Relaxed structures from a DFT study of the ligand transfer F* + B(CH3)3 → CH3* + BF(CH3)2, which hands CH3 to a top Ga atom (originally bonded to 5 F) on GaF3(01-12) at its fivefold site

They can include metastable forms and reference structures, such as a clean host or a free molecule. Learned potentials proposed many of the starting structures, and made any amorphous part.

A slab (1 B, 3 C, 144 F, 48 Ga and 9 H atoms), relaxed in r2SCAN+rVV10 with the first 56 atoms held:
205
Lattice="14.2072 0 0 0.9766 14.1736 0 0 0 27.5" pbc="T T F"
F 6.819 0.623 6
F 13.922 0.623 6
F 3.511 4.167 6.001
F 10.614 4.166 6
F 7.306 7.71 6
F 14.411 7.71 6
F 3.999 11.253 6
F 11.103 11.253 6
F 2.131 0.551 7.268
F 9.235 0.551 7.268
F 4.355 1.89 7.332
F 11.459 1.89 7.331
F 5.927 4.095 7.269
F 13.031 4.095 7.268
F 1.047 5.433 7.332
F 8.151 5.433 7.331
F 2.62 7.638 7.269
F 9.723 7.638 7.268
F 4.843 8.977 7.332
F 11.947 8.977 7.331
F 6.415 11.182 7.269
F 13.519 11.181 7.269
F 1.536 12.52 7.332
F 8.639 12.52 7.331
Ga 0.254 0.226 7.605
Ga 7.357 0.226 7.605
Ga 4.05 3.77 7.606
Ga 11.153 3.77 7.605
Ga 0.742 7.313 7.606
Ga 7.846 7.313 7.605
Ga 4.538 10.857 7.605
Ga 11.642 10.857 7.605
Ga 3.792 0.278 8.02
Ga 10.896 0.278 8.02
Ga 0.484 3.821 8.02
Ga 7.588 3.821 8.02
Ga 4.28 7.365 8.02
Ga 11.384 7.365 8.02
Ga 0.973 10.908 8.02
Ga 8.076 10.908 8.02
F 7.137 2.047 8.249
F 14.241 2.047 8.249
F 2.252 3.317 8.225
F 9.355 3.317 8.225
F 3.829 5.591 8.25
F 10.933 5.591 8.249
F 6.048 6.86 8.226
F 13.151 6.86 8.225
F 7.626 9.134 8.249
F 14.729 9.134 8.25
F 2.74 10.403 8.225
F 9.844 10.403 8.225
F 4.318 12.678 8.249
F 11.421 12.678 8.249
F 6.536 13.947 8.225
F 13.639 13.947 8.225
F 4.576 3.441 9.461
F 11.673 3.446 9.464
F 1.237 7.019 9.504
F 8.375 6.99 9.462
F 5.063 10.534 9.464
F 12.161 10.536 9.467
F 1.752 14.071 9.461
F 8.854 14.078 9.466
F 3.418 0.878 9.71
F 10.518 0.878 9.71
F 7.216 4.423 9.71
F 14.314 4.418 9.707
F 3.915 7.972 9.707
F 11.03 7.969 9.713
F 7.701 11.512 9.709
F 14.802 11.5 9.711
F 6.268 7.976 10.848
F 2.95 11.514 10.847
F 5.767 0.885 10.861
F 12.868 0.887 10.855
F 1.014 2.233 10.857
F 8.116 2.244 10.875
F 2.464 4.418 10.851
F 9.565 4.43 10.859
F 4.831 5.779 10.861
F 11.915 5.787 10.875
F 13.378 7.983 10.935
F 1.503 9.32 10.927
F 8.608 9.334 10.871
F 10.049 11.521 10.857
F 5.296 12.873 10.875
F 12.397 12.876 10.875
Ga 0.465 0.464 11.21
Ga 7.571 0.468 11.217
Ga 4.269 4.011 11.209
Ga 11.371 4.012 11.216
Ga 8.068 7.556 11.212
Ga 4.75 11.095 11.214
Ga 11.853 11.098 11.219
Ga 0.972 7.543 11.309
Ga 4.023 0.472 11.479
Ga 11.127 0.474 11.479
Ga 0.719 4.003 11.469
Ga 7.824 4.018 11.479
Ga 4.528 7.555 11.468
Ga 11.625 7.562 11.485
Ga 1.203 11.101 11.474
Ga 8.309 11.105 11.477
F 2.214 0.053 11.828
F 9.317 0.056 11.83
F 3.738 2.301 11.838
F 10.831 2.302 11.837
F 6.015 3.595 11.827
F 13.115 3.582 11.821
F 0.419 5.813 11.845
F 7.534 5.847 11.839
F 2.743 7.098 11.818
F 9.812 7.14 11.823
F 4.232 9.384 11.841
F 11.314 9.393 11.841
F 6.5 10.685 11.826
F 13.599 10.691 11.834
F 0.907 12.934 11.827
F 8.015 12.934 11.84
F 0.093 1.101 12.98
F 7.201 1.105 12.989
F 3.898 4.648 12.977
F 10.997 4.643 12.986
F 7.703 8.194 12.982
F 4.385 11.735 12.985
F 11.472 11.743 12.984
F 0.701 8.09 13.108
F 4.56 0.129 13.237
F 11.659 0.135 13.238
F 1.258 3.614 13.216
F 8.36 3.675 13.236
F 5.097 7.217 13.217
F 12.14 7.212 13.24
F 1.77 10.811 13.216
F 8.841 10.767 13.236
F 2.476 1.035 14.447
F 6.274 4.571 14.444
F 13.371 4.55 14.448
F 1.547 5.917 14.396
F 3.025 8.13 14.446
F 13.848 11.714 14.424
F 9.574 1.026 14.463
F 4.865 2.436 14.466
F 11.948 2.439 14.477
F 8.665 5.981 14.476
F 10.076 8.121 14.453
F 5.364 9.538 14.492
F 12.435 9.543 14.479
F 6.753 11.667 14.454
F 2.048 13.084 14.476
F 9.13 13.074 14.483
Ga 0.672 0.702 14.667
Ga 7.771 0.698 14.678
Ga 4.475 4.232 14.661
Ga 11.566 4.238 14.676
Ga 8.282 7.782 14.668
Ga 4.951 11.335 14.675
Ga 12.057 11.337 14.669
Ga 1.242 7.719 14.904
Ga 4.273 0.681 15.092
Ga 11.378 0.677 15.097
Ga 0.973 4.206 15.051
Ga 8.073 4.222 15.093
Ga 4.799 7.77 15.061
Ga 11.879 7.766 15.088
Ga 1.44 11.328 15.058
Ga 8.555 11.308 15.094
F 0.911 9.526 15.305
F 6.127 0.247 15.377
F 13.237 0.245 15.367
F 0.516 2.366 15.436
F 7.612 2.373 15.437
F 2.839 3.781 15.37
F 9.922 3.781 15.377
F 4.316 5.917 15.41
F 11.402 5.906 15.438
F 6.641 7.316 15.357
F 13.691 7.288 15.353
F 8.107 9.454 15.43
F 3.31 10.869 15.37
F 10.411 10.885 15.371
F 4.791 13.007 15.44
F 11.89 13.006 15.443
H 2.251 6.674 16.432
F 11.034 1.242 16.707
F 3.919 1.256 16.697
F 0.641 4.746 16.681
F 7.695 4.785 16.697
F 4.527 8.278 16.722
F 11.521 8.317 16.703
F 1.118 11.855 16.689
F 8.19 11.858 16.704
H 2.046 8.475 16.909
C 1.874 7.424 17.138
H 0.847 7.208 17.434
H 3.037 4.946 18.023
H 4.536 5.869 18.168
B 2.837 7.148 18.414
C 3.519 5.759 18.569
H 2.856 9.285 19.093
C 2.939 8.271 19.485
H 3.649 5.464 19.612
H 3.84 8.191 20.096
H 2.092 8.135 20.173

A slab (1 B, 3 C, 144 F, 48 Ga and 9 H atoms), relaxed in r2SCAN+rVV10 with the first 56 atoms held:
205
Lattice="14.2072 0 0 0.9766 14.1736 0 0 0 27.5" pbc="T T F"
F 6.819 0.623 6
F 13.922 0.623 6
F 3.511 4.167 6.001
F 10.614 4.166 6
F 7.306 7.71 6
F 14.411 7.71 6
F 3.999 11.253 6
F 11.103 11.253 6
F 2.131 0.551 7.268
F 9.235 0.551 7.268
F 4.355 1.89 7.332
F 11.459 1.89 7.331
F 5.927 4.095 7.269
F 13.031 4.095 7.268
F 1.047 5.433 7.332
F 8.151 5.433 7.331
F 2.62 7.638 7.269
F 9.723 7.638 7.268
F 4.843 8.977 7.332
F 11.947 8.977 7.331
F 6.415 11.182 7.269
F 13.519 11.181 7.269
F 1.536 12.52 7.332
F 8.639 12.52 7.331
Ga 0.254 0.226 7.605
Ga 7.357 0.226 7.605
Ga 4.05 3.77 7.606
Ga 11.153 3.77 7.605
Ga 0.742 7.313 7.606
Ga 7.846 7.313 7.605
Ga 4.538 10.857 7.605
Ga 11.642 10.857 7.605
Ga 3.792 0.278 8.02
Ga 10.896 0.278 8.02
Ga 0.484 3.821 8.02
Ga 7.588 3.821 8.02
Ga 4.28 7.365 8.02
Ga 11.384 7.365 8.02
Ga 0.973 10.908 8.02
Ga 8.076 10.908 8.02
F 7.137 2.047 8.249
F 14.241 2.047 8.249
F 2.252 3.317 8.225
F 9.355 3.317 8.225
F 3.829 5.591 8.25
F 10.933 5.591 8.249
F 6.048 6.86 8.226
F 13.151 6.86 8.225
F 7.626 9.134 8.249
F 14.729 9.134 8.25
F 2.74 10.403 8.225
F 9.844 10.403 8.225
F 4.318 12.678 8.249
F 11.421 12.678 8.249
F 6.536 13.947 8.225
F 13.639 13.947 8.225
F 4.577 3.44 9.461
F 11.673 3.446 9.464
F 1.238 7.019 9.504
F 8.375 6.99 9.463
F 5.064 10.533 9.463
F 12.161 10.536 9.467
F 1.752 14.072 9.461
F 8.854 14.078 9.466
F 3.418 0.878 9.71
F 10.518 0.878 9.71
F 7.217 4.423 9.71
F 14.315 4.416 9.708
F 3.916 7.972 9.708
F 11.031 7.968 9.714
F 7.701 11.511 9.709
F 14.8 11.502 9.709
F 6.268 7.975 10.848
F 2.951 11.513 10.845
F 5.768 0.884 10.861
F 12.868 0.888 10.855
F 1.016 2.234 10.858
F 8.116 2.243 10.875
F 2.465 4.417 10.852
F 9.566 4.43 10.86
F 4.832 5.778 10.861
F 11.916 5.787 10.876
F 13.378 7.983 10.935
F 1.502 9.32 10.927
F 8.608 9.332 10.872
F 10.048 11.52 10.856
F 5.296 12.871 10.876
F 12.397 12.876 10.874
Ga 0.466 0.465 11.211
Ga 7.572 0.468 11.218
Ga 4.269 4.01 11.208
Ga 11.372 4.012 11.217
Ga 8.068 7.555 11.213
Ga 4.75 11.093 11.214
Ga 11.853 11.098 11.219
Ga 0.972 7.543 11.309
Ga 4.024 0.47 11.479
Ga 11.127 0.475 11.479
Ga 0.72 4.003 11.471
Ga 7.825 4.017 11.479
Ga 4.528 7.554 11.468
Ga 11.626 7.562 11.487
Ga 1.203 11.102 11.471
Ga 8.309 11.105 11.478
F 2.215 0.052 11.827
F 9.318 0.055 11.83
F 3.739 2.299 11.839
F 10.832 2.302 11.837
F 6.016 3.594 11.827
F 13.116 3.582 11.822
F 0.42 5.813 11.846
F 7.534 5.846 11.839
F 2.743 7.098 11.819
F 9.812 7.14 11.823
F 4.233 9.382 11.843
F 11.314 9.393 11.841
F 6.501 10.684 11.826
F 13.599 10.691 11.833
F 0.906 12.935 11.825
F 8.015 12.933 11.84
F 0.094 1.103 12.979
F 7.203 1.105 12.989
F 3.9 4.647 12.977
F 11 4.644 12.987
F 7.7 8.193 12.983
F 4.386 11.73 12.986
F 11.468 11.744 12.983
F 0.701 8.087 13.109
F 4.561 0.123 13.236
F 11.66 0.135 13.237
F 1.258 3.618 13.22
F 8.362 3.675 13.236
F 5.096 7.216 13.218
F 12.141 7.215 13.242
F 1.774 10.819 13.212
F 8.839 10.765 13.237
F 2.48 1.038 14.442
F 6.276 4.567 14.445
F 1.549 5.922 14.404
F 13.844 11.725 14.414
F 9.575 1.024 14.462
F 4.868 2.431 14.462
F 11.951 2.439 14.475
F 13.374 4.552 14.455
F 8.662 5.981 14.475
F 3.025 8.128 14.451
F 10.073 8.12 14.45
F 5.357 9.531 14.518
F 12.432 9.546 14.481
F 6.749 11.658 14.453
F 2.051 13.09 14.474
F 9.129 13.072 14.483
Ga 0.675 0.707 14.667
Ga 7.773 0.696 14.679
Ga 4.478 4.226 14.657
Ga 11.569 4.239 14.677
Ga 8.28 7.781 14.669
Ga 4.946 11.331 14.679
Ga 12.055 11.34 14.668
Ga 1.237 7.723 14.908
Ga 4.275 0.677 15.089
Ga 11.38 0.678 15.097
Ga 0.977 4.208 15.058
Ga 8.077 4.22 15.093
Ga 4.794 7.757 15.065
Ga 11.876 7.768 15.09
Ga 1.434 11.337 15.051
Ga 8.553 11.306 15.095
F 0.894 9.54 15.278
F 6.128 0.243 15.375
F 13.239 0.248 15.366
F 0.521 2.368 15.441
F 7.614 2.371 15.436
F 2.843 3.779 15.371
F 9.925 3.779 15.375
F 4.317 5.91 15.409
F 11.401 5.907 15.436
F 6.637 7.317 15.361
F 13.689 7.293 15.364
F 8.106 9.451 15.432
F 3.303 10.869 15.372
F 10.408 10.888 15.372
F 4.789 13.003 15.44
F 11.89 13.008 15.445
H 2.214 6.635 16.489
F 3.922 1.248 16.695
F 11.037 1.245 16.706
F 0.647 4.751 16.687
F 7.706 4.787 16.697
F 4.509 8.252 16.737
F 11.51 8.319 16.703
F 1.115 11.862 16.684
F 8.181 11.857 16.704
H 2.009 8.486 16.783
C 1.885 7.459 17.131
H 0.884 7.272 17.519
H 3.679 5.331 17.908
B 2.982 7.432 18.334
C 3.679 6.086 18.695
H 2.794 9.627 18.767
H 4.699 6.232 19.054
C 3.055 8.687 19.256
H 3.124 5.65 19.537
H 4.029 8.795 19.736
H 2.329 8.547 20.069

A slab (1 B, 3 C, 144 F, 48 Ga and 9 H atoms), relaxed in r2SCAN+rVV10 with the first 56 atoms held:
205
Lattice="14.2072 0 0 0.9766 14.1736 0 0 0 27.5" pbc="T T F"
F 6.819 0.623 6
F 13.922 0.623 6
F 3.511 4.167 6.001
F 10.614 4.166 6
F 7.306 7.71 6
F 14.411 7.71 6
F 3.999 11.253 6
F 11.103 11.253 6
F 2.131 0.551 7.268
F 9.235 0.551 7.268
F 4.355 1.89 7.332
F 11.459 1.89 7.331
F 5.927 4.095 7.269
F 13.031 4.095 7.268
F 1.047 5.433 7.332
F 8.151 5.433 7.331
F 2.62 7.638 7.269
F 9.723 7.638 7.268
F 4.843 8.977 7.332
F 11.947 8.977 7.331
F 6.415 11.182 7.269
F 13.519 11.181 7.269
F 1.536 12.52 7.332
F 8.639 12.52 7.331
Ga 0.254 0.226 7.605
Ga 7.357 0.226 7.605
Ga 4.05 3.77 7.606
Ga 11.153 3.77 7.605
Ga 0.742 7.313 7.606
Ga 7.846 7.313 7.605
Ga 4.538 10.857 7.605
Ga 11.642 10.857 7.605
Ga 3.792 0.278 8.02
Ga 10.896 0.278 8.02
Ga 0.484 3.821 8.02
Ga 7.588 3.821 8.02
Ga 4.28 7.365 8.02
Ga 11.384 7.365 8.02
Ga 0.973 10.908 8.02
Ga 8.076 10.908 8.02
F 7.137 2.047 8.249
F 14.241 2.047 8.249
F 2.252 3.317 8.225
F 9.355 3.317 8.225
F 3.829 5.591 8.25
F 10.933 5.591 8.249
F 6.048 6.86 8.226
F 13.151 6.86 8.225
F 7.626 9.134 8.249
F 14.729 9.134 8.25
F 2.74 10.403 8.225
F 9.844 10.403 8.225
F 4.318 12.678 8.249
F 11.421 12.678 8.249
F 6.536 13.947 8.225
F 13.639 13.947 8.225
F 4.575 3.442 9.462
F 11.674 3.444 9.464
F 1.236 7.018 9.504
F 8.374 6.989 9.461
F 5.063 10.535 9.464
F 12.162 10.536 9.466
F 1.752 14.072 9.462
F 8.855 14.078 9.466
F 3.419 0.879 9.71
F 10.52 0.878 9.71
F 7.216 4.422 9.71
F 14.315 4.418 9.708
F 3.913 7.972 9.707
F 11.027 7.974 9.71
F 7.703 11.512 9.709
F 14.805 11.498 9.714
F 6.266 7.977 10.845
F 5.769 0.887 10.861
F 12.87 0.886 10.857
F 1.014 2.234 10.861
F 8.117 2.244 10.876
F 2.465 4.419 10.855
F 9.566 4.429 10.86
F 4.829 5.779 10.861
F 11.913 5.786 10.867
F 13.377 7.983 10.934
F 1.503 9.32 10.926
F 8.608 9.334 10.87
F 2.95 11.514 10.853
F 10.051 11.522 10.859
F 5.298 12.874 10.873
F 12.399 12.874 10.874
Ga 0.467 0.462 11.213
Ga 7.573 0.468 11.218
Ga 4.269 4.011 11.211
Ga 11.372 4.011 11.215
Ga 8.065 7.556 11.21
Ga 4.751 11.096 11.216
Ga 11.855 11.097 11.219
Ga 0.971 7.544 11.309
Ga 4.025 0.472 11.479
Ga 11.128 0.473 11.479
Ga 0.72 4.004 11.471
Ga 7.824 4.018 11.479
Ga 4.526 7.556 11.467
Ga 11.621 7.562 11.476
Ga 1.205 11.099 11.481
Ga 8.31 11.105 11.479
F 2.216 0.053 11.828
F 9.319 0.055 11.83
F 3.737 2.301 11.838
F 10.834 2.301 11.837
F 6.016 3.595 11.83
F 13.116 3.585 11.825
F 7.531 5.847 11.838
F 2.741 7.097 11.818
F 9.808 7.139 11.816
F 4.23 9.384 11.837
F 11.313 9.393 11.838
F 6.502 10.686 11.826
F 13.6 10.69 11.836
F 0.91 12.932 11.832
F 8.016 12.934 11.841
F 0.419 5.815 11.851
F 0.097 1.1 12.983
F 7.205 1.104 12.99
F 3.899 4.648 12.982
F 11.004 4.64 12.984
F 7.702 8.194 12.979
F 4.388 11.741 12.982
F 11.478 11.742 12.986
F 0.706 8.102 13.109
F 4.566 0.134 13.235
F 11.663 0.13 13.235
F 1.256 3.617 13.221
F 8.36 3.675 13.236
F 5.093 7.21 13.213
F 12.124 7.203 13.226
F 1.762 10.795 13.229
F 8.845 10.767 13.237
F 2.48 1.033 14.445
F 1.547 5.913 14.413
F 3.021 8.122 14.447
F 10.071 8.125 14.448
F 5.37 9.54 14.441
F 13.857 11.687 14.445
F 9.578 1.023 14.463
F 4.863 2.443 14.473
F 11.953 2.433 14.469
F 13.375 4.542 14.479
F 6.276 4.575 14.453
F 8.671 5.979 14.472
F 12.436 9.534 14.471
F 6.762 11.669 14.458
F 2.051 13.076 14.468
F 9.135 13.072 14.491
Ga 0.678 0.692 14.668
Ga 7.775 0.697 14.68
Ga 4.477 4.242 14.667
Ga 11.565 4.23 14.676
Ga 8.278 7.778 14.665
Ga 4.96 11.331 14.671
Ga 12.061 11.329 14.67
Ga 1.243 7.724 14.902
Ga 4.277 0.682 15.091
Ga 11.383 0.671 15.095
Ga 0.978 4.197 15.06
Ga 8.077 4.221 15.093
Ga 4.801 7.78 15.054
Ga 11.867 7.759 15.072
Ga 1.455 11.317 15.075
Ga 8.56 11.303 15.098
F 6.641 7.306 15.348
F 13.676 7.268 15.29
F 6.13 0.248 15.378
F 13.241 0.241 15.366
F 0.524 2.359 15.441
F 7.615 2.372 15.437
F 2.842 3.784 15.38
F 9.924 3.769 15.373
F 4.312 5.927 15.418
F 11.392 5.9 15.43
F 8.104 9.45 15.429
F 0.95 9.509 15.373
F 3.323 10.866 15.37
F 10.416 10.878 15.373
F 4.797 13.006 15.433
F 11.897 13.001 15.441
H 2.162 6.667 16.443
F 11.043 1.243 16.704
F 3.916 1.252 16.697
F 0.663 4.733 16.703
F 7.718 4.787 16.699
F 4.554 8.35 16.69
F 11.539 8.305 16.696
F 1.133 11.886 16.691
F 8.201 11.851 16.711
H 0.67 7.57 17.119
C 1.735 7.354 17.189
H 2.359 8.242 17.293
H 3.139 4.666 18.099
H 4.132 6.122 18.126
B 1.933 6.384 18.474
C 3.287 5.63 18.609
H 13.996 6.378 19.094
C 0.79 6.306 19.523
H 3.549 5.382 19.638
H 0.851 5.423 20.161
H 0.898 7.175 20.189

A slab (1 C, 143 F, 48 Ga and 3 H atoms), relaxed in r2SCAN+rVV10 with the first 56 atoms held:
195
Lattice="14.2072 0 0 0.9766 14.1736 0 0 0 27.5" pbc="T T F"
F 6.819 0.623 6
F 13.922 0.623 6
F 3.511 4.167 6.001
F 10.614 4.166 6
F 7.306 7.71 6
F 14.411 7.71 6
F 3.999 11.253 6
F 11.103 11.253 6
F 2.131 0.551 7.268
F 9.235 0.551 7.268
F 4.355 1.89 7.332
F 11.459 1.89 7.331
F 5.927 4.095 7.269
F 13.031 4.095 7.268
F 1.047 5.433 7.332
F 8.151 5.433 7.331
F 2.62 7.638 7.269
F 9.723 7.638 7.268
F 4.843 8.977 7.332
F 11.947 8.977 7.331
F 6.415 11.182 7.269
F 13.519 11.181 7.269
F 1.536 12.52 7.332
F 8.639 12.52 7.331
Ga 0.254 0.226 7.605
Ga 7.357 0.226 7.605
Ga 4.05 3.77 7.606
Ga 11.153 3.77 7.605
Ga 0.742 7.313 7.606
Ga 7.846 7.313 7.605
Ga 4.538 10.857 7.605
Ga 11.642 10.857 7.605
Ga 3.792 0.278 8.02
Ga 10.896 0.278 8.02
Ga 0.484 3.821 8.02
Ga 7.588 3.821 8.02
Ga 4.28 7.365 8.02
Ga 11.384 7.365 8.02
Ga 0.973 10.908 8.02
Ga 8.076 10.908 8.02
F 7.137 2.047 8.249
F 14.241 2.047 8.249
F 2.252 3.317 8.225
F 9.355 3.317 8.225
F 3.829 5.591 8.25
F 10.933 5.591 8.249
F 6.048 6.86 8.226
F 13.151 6.86 8.225
F 7.626 9.134 8.249
F 14.729 9.134 8.25
F 2.74 10.403 8.225
F 9.844 10.403 8.225
F 4.318 12.678 8.249
F 11.421 12.678 8.249
F 6.536 13.947 8.225
F 13.639 13.947 8.225
F 4.583 3.438 9.46
F 11.673 3.447 9.472
F 1.207 7.034 9.546
F 8.374 6.991 9.46
F 5.062 10.539 9.464
F 12.158 10.544 9.468
F 1.751 14.059 9.456
F 8.857 14.084 9.468
F 3.415 0.881 9.709
F 10.519 0.886 9.709
F 7.226 4.421 9.714
F 14.265 4.459 9.673
F 3.922 7.962 9.711
F 11.045 7.974 9.713
F 7.702 11.519 9.707
F 14.805 11.486 9.717
F 0.995 2.221 10.784
F 2.471 4.407 10.809
F 6.265 7.976 10.838
F 2.946 11.516 10.849
F 5.767 0.895 10.859
F 12.869 0.895 10.859
F 8.12 2.252 10.879
F 9.58 4.438 10.898
F 4.841 5.764 10.875
F 11.919 5.784 10.875
F 8.607 9.342 10.866
F 10.046 11.536 10.855
F 5.292 12.879 10.874
F 12.396 12.886 10.872
F 13.388 7.974 10.998
F 1.5 9.307 10.976
Ga 0.462 0.454 11.203
Ga 7.572 0.475 11.217
Ga 4.277 4.009 11.211
Ga 11.384 4.016 11.227
Ga 8.062 7.563 11.21
Ga 4.744 11.094 11.217
Ga 11.848 11.106 11.222
Ga 0.719 3.997 11.36
Ga 0.978 7.537 11.405
Ga 4.026 0.472 11.474
Ga 11.126 0.479 11.475
Ga 7.825 4.025 11.486
Ga 4.531 7.552 11.48
Ga 11.618 7.57 11.487
Ga 1.201 11.092 11.487
Ga 8.307 11.112 11.477
F 2.211 0.072 11.83
F 9.319 0.07 11.838
F 3.732 2.303 11.831
F 10.842 2.309 11.843
F 6.016 3.592 11.841
F 13.14 3.582 11.829
F 7.529 5.849 11.84
F 2.76 7.051 11.806
F 9.803 7.135 11.801
F 4.23 9.382 11.836
F 11.299 9.405 11.834
F 6.499 10.695 11.823
F 13.589 10.701 11.84
F 0.901 12.937 11.823
F 8.013 12.945 11.838
F 0.439 5.761 11.876
F 0.101 1.109 12.985
F 7.201 1.12 12.988
F 3.847 4.61 13.001
F 11.107 4.642 13.026
F 7.699 8.204 12.973
F 4.389 11.754 12.979
F 11.466 11.773 12.981
F 1.28 3.453 13.081
F 4.56 0.161 13.241
F 11.673 0.151 13.238
F 8.38 3.686 13.24
F 5.121 7.183 13.206
F 12.088 7.208 13.232
F 0.767 7.997 13.217
F 1.765 10.813 13.222
F 8.837 10.784 13.238
F 11.986 2.467 14.432
F 6.279 4.577 14.415
F 1.476 5.755 14.424
F 3.055 8.114 14.37
F 10.047 8.141 14.414
F 5.386 9.554 14.41
F 13.843 11.759 14.423
F 2.076 13.073 14.404
F 2.474 1.067 14.451
F 9.583 1.05 14.473
F 4.82 2.473 14.508
F 8.665 5.989 14.486
F 12.406 9.577 14.469
F 6.752 11.697 14.462
F 9.132 13.096 14.477
Ga 0.694 0.657 14.655
Ga 7.775 0.712 14.675
Ga 11.561 4.234 14.746
Ga 4.484 4.272 14.682
Ga 8.262 7.798 14.668
Ga 4.951 11.328 14.669
Ga 12.059 11.37 14.666
Ga 1.058 4.061 14.8
F 13.445 4.48 14.964
Ga 4.766 7.809 15.047
Ga 4.28 0.674 15.102
Ga 11.389 0.699 15.082
Ga 8.07 4.239 15.089
Ga 11.846 7.802 15.082
Ga 1.442 11.326 15.074
Ga 8.551 11.322 15.099
Ga 1.29 7.721 15.158
F 6.625 7.324 15.337
F 13.592 7.284 15.288
F 0.876 9.594 15.349
F 6.127 0.267 15.38
F 13.268 0.299 15.38
F 7.601 2.385 15.426
F 9.911 3.753 15.395
F 4.325 5.917 15.448
F 11.359 5.902 15.44
F 8.1 9.475 15.433
F 3.318 10.875 15.371
F 10.411 10.934 15.376
F 4.779 13.016 15.424
F 11.898 13.049 15.449
F 0.592 2.387 15.478
F 2.798 3.804 15.454
F 1.151 12.036 16.642
F 3.895 1.256 16.699
F 11.111 1.336 16.679
F 7.682 4.779 16.696
F 11.4 8.332 16.684
F 4.566 8.399 16.677
F 8.191 11.898 16.702
H 2.386 6.363 17.04
C 1.727 7.228 16.988
H 0.797 7.019 17.516
H 2.235 8.062 17.469

A molecule (1 B, 2 C, 1 F and 6 H atoms), relaxed in r2SCAN+rVV10:
10
pbc="F F F"
F -0.069 0.334 -1.875
B -0.019 0.1 -0.558
C -1.238 0.555 0.305
H -1.865 1.296 -0.19
H -1.868 -0.321 0.503
H -0.938 0.926 1.287
C 1.252 -0.609 0.007
H 1.01 -1.326 0.795
H 1.85 -1.101 -0.759
H 1.887 0.147 0.484
